DFT results

DD-RSH-CAM gives In2O3 (C2/m) a calculated minimum vertical band gap of 3.657 eV. Experimentally, In2O3 (Ia-3) has a band gap of 2.7 eV.
r²SCAN predicts that SnSi3Ge4 (R3m) has an enthalpy of formation of 0.07 eV atom⁻¹.
optB88-vdW gives Al3BN2P2 (P-4m2) ((001)-plane biaxial strain: +1.6%) a V/N of 13.3 Å^3/atom.
PET-OMAD-S (machine-learned potential) gives Mo2WAl (Fm-3m) a V/N of 15.2 Å^3/atom.